First-principles data

compound; space group; method; remark; calculated band gap [eV]
SnSi2Ge3; #22; PBE; doubtful: the gap is so narrow that the bands may be crossed or inverted; 0.13